The V(N)–P(N) complex in gallium(III) nitride (charge 0, spin 1/2, about Cs symmetry, nucleus: Ga with 4 N at 1.94 to 1.96 Å, 5.57 Å from the atom with the most spin, mean of 2 alike) was studied in HSE06 (remark: the isotropic part lacks core polarization), where its ⁶⁹Ga A-tensor eigenvalue of least magnitude equals 33.9 MHz, its intermediate-magnitude principal value of the ⁶⁹Ga hyperfine tensor equals 34.1 MHz and its ⁶⁹Ga principal hyperfine coupling constant (largest in magnitude) equals 39.3 MHz.